C11H13Cl2N3O8 in P21 | DFT-HSE06 | computed band gap 3.65 eV